{"formula": "K2NiF4-type Ba2O4Zr", "case": "under +4.5% shear between [110] and [001]", "xc": "GGA-PBEsol", "remark": "without LO-TO splitting", "highest zone-center phonon frequency [cm-1]": 532}
{"formula": "NiAs-type PtSn", "sg": "P6_3/mmc, #194", "xc": "BLYP", "remark": "without LO-TO splitting", "highest zone-center phonon frequency [cm-1]": 156}